Computed values

## Mo3Se3Br (R-3), (10-11) surface
RPBE results
O adsorption energy (RPBE): 1.03 eV
CO adsorption energy (RPBE): -1.01 eV
difference in adsorption energy (O minus CO) calculated with the RPBE functional: 2.04 eV